Calculated properties

| Formula | Case | Theory | Remark | Result |
|---|---|---|---|---|
| O₃ adsorbed on fluorinated α-Al₂O₃(1-102) with 8.2 terminal F and 8.2 bridging F per nm² | adsorbed as the whole molecule, 0.82 per square nanometre | r2SCAN+rVV10 | the surface is metastable, as it has a lower form; a bond of the surface opens | Bader net charge on the adsorbed molecule or its fragments 0.03 e; vacuum level shift ΔE_vac due to adsorption -1.83 eV |
| IrCl adsorbed on Si-terminated IrSi(011) (axes b < a < c) precovered with 2.5 Cl per nm² | 1.57 nm² cell | rev-vdW-DF2 | - | net adsorbate charge (Bader partitioning of the electron density) -0.86 e; adsorbate-induced work function change 0.11 eV; largest harmonic frequency of the adsorbed species 356 cm⁻¹ |
| Ni(CO)3 adsorbed on Si-terminated NiSi2(111) precovered with 15.6 Ni per nm² | 1.15 nm² cell | rev-vdW-DF2 | - | net adsorbate charge (Bader partitioning of the electron density) -0.53 e; adsorbate-induced work function change 0.62 eV; largest harmonic frequency of the adsorbed species 1909 cm⁻¹ |
| CH₃CH₂OH on N(CH₃)₂-precovered Mo(110) (4.5 N(CH₃)₂/nm²) | 1.12 nm² of surface per periodic cell | rev-vdW-DF2 | the layer rearranges into a higher form than its reference, and a lower one may exist | net adsorbate charge (Bader partitioning of the electron density) -0.11 e; adsorbate-induced work function change 0.22 eV; largest harmonic frequency of the adsorbed species 3238 cm⁻¹ |
| AlH(CH3) adsorbed on Al-terminated θ-CuAl2(001) precovered with 2.2 Me-amd per nm² | 1.83 nm² cell, Me-amd: N,N'-dimethylacetamidinate | rev-vdW-DF2 | the layer has a lower arrangement that the search missed | net adsorbate charge (Bader partitioning of the electron density) -0.04 e; adsorbate-induced work function change 0.19 eV; largest harmonic frequency of the adsorbed species 2997 cm⁻¹ |
| Si₂H₆ adsorption on NiSi(111) terminated by both Ni and Si, bearing 1.9 preadsorbed ethylcyclopentadienyl ligands per nm² | 1.54 nm² of surface per periodic cell | rev-vdW-DF2 | - | net adsorbate charge (Bader partitioning of the electron density) -0.03 e; adsorbate-induced work function change 0.07 eV; largest harmonic frequency of the adsorbed species 2163 cm⁻¹ |
| Rh(C2H4)2Cp adsorbed on Rh(211) precovered with 7.9 NH per nm² | 1.78 nm² of surface per periodic cell | rev-vdW-DF2 | - | net adsorbate charge (Bader partitioning of the electron density) -0.02 e; adsorbate-induced work function change -0.11 eV; largest harmonic frequency of the adsorbed species 3153 cm⁻¹ |
| Co(CO)4 adsorbed on Co/Si-terminated CoSi(100) precovered with 6.8 Cl per nm² | 1.17 nm² cell | rev-vdW-DF2 | the surface itself rearranges; the layer rearranges into a higher form than its reference, and a lower one may exist; a pose with a barely broken bond is lower; an adsorbed state may be short-lived; it may split as it lands | net adsorbate charge (Bader partitioning of the electron density) -0.71 e; adsorbate-induced work function change -0.38 eV; largest harmonic frequency of the adsorbed species 2080 cm⁻¹ |
| AlMe2(OiPr) adsorbed on aminated monoclinic HfO2(001), with 3.8 bridging NH2 and 3.8 bridging OH per nm² | adsorbed as the whole molecule, 0.95 per square nanometre | r2SCAN+rVV10 | the surface is metastable, as it has a lower form | Bader net charge on the adsorbed molecule or its fragments 0.07 e; vacuum level shift ΔE_vac due to adsorption 0.30 eV |
| Zr(NMe2)4 adsorbed on bare α-quartz SiO2(0001), closed by siloxane bridges | coverage 0.70 per nm², intact | r2SCAN+rVV10 | - | Bader net charge on the adsorbed molecule or its fragments 0.03 e; vacuum level shift ΔE_vac due to adsorption 0.00 eV |
| OOH on Cp-precovered Ir(111) (1.9 Cp/nm²) | 1.61 nm² of surface per periodic cell | rev-vdW-DF2 | an adsorbed state may be short-lived; the layer has a lower arrangement that the search missed | net adsorbate charge (Bader partitioning of the electron density) -0.50 e; adsorbate-induced work function change 0.23 eV; largest harmonic frequency of the adsorbed species 3187 cm⁻¹ |
| SiH₂F adsorbed on the Co/Si termination of CoSi₂(110) | - | rev-vdW-DF2 | - | net adsorbate charge (Bader partitioning of the electron density) -0.03 e; Δφ on adsorption at 1.21 nm² per adsorbate -0.01 eV; largest harmonic frequency of the adsorbed species 2171 cm⁻¹ |
| CCCHCC adsorbed on Al/Co-terminated CoAl(110) precovered with 14.3 Al per nm² | 0.91 nm² cell | rev-vdW-DF2 | the surface itself rearranges | net adsorbate charge (Bader partitioning of the electron density) -3.81 e; adsorbate-induced work function change 0.27 eV; largest harmonic frequency of the adsorbed species 3102 cm⁻¹ |
| H₂O adsorbed on Ru(10-15) precovered with 1.2 dmbd per nm² | 1.69 nm² cell, dmbd: 2,3-dimethylbutadiene | rev-vdW-DF2 | - | net adsorbate charge (Bader partitioning of the electron density) 0.00 e; adsorbate-induced work function change -0.02 eV; largest harmonic frequency of the adsorbed species 3490 cm⁻¹ |
| cyclo[C(CHCH2)CHCHCHCH] adsorbed on Al-terminated NiAl(100) | - | rev-vdW-DF2 | - | net adsorbate charge (Bader partitioning of the electron density) -2.23 e; Δφ on adsorption at 1.0 nm² per adsorbate -0.50 eV; largest harmonic frequency of the adsorbed species 3104 cm⁻¹ |
| adsorbed CH₂CC on the Al-terminated ZrAl₃(110) slab in the D0₂₃ structure | - | rev-vdW-DF2 | - | net adsorbate charge (Bader partitioning of the electron density) -2.35 e; Δφ on adsorption at 1.47 nm² per adsorbate -0.04 eV; largest harmonic frequency of the adsorbed species 3041 cm⁻¹ |